Computed values

CaMgZn4As4 (space group P2/m, no. 10), -3.6% equibiaxial strain in (001); DFT-HSE06; calculated VBM–CBM gap: 0.24 eV
TiMoS4 (space group Pm); PBE+D3(BJ); average volume per atom: 17.3 Å³/atom